Computed values

At the r2SCAN meta-GGA level, TiPt5P [P4/mmm] shows a computed band gap of 0.00 eV. At the HSE06 hybrid DFT level, Li3Ce2USe6 [C2/m] shows a computed band gap of 0.98 eV. At the HSE06 hybrid DFT level, C8H24Cl2N2O [C2/c] shows a computed band gap of 6.91 eV. According to r2SCAN+rVV10, ikaite (CaCO3·6H2O) has a computed band gap of 5.63 eV.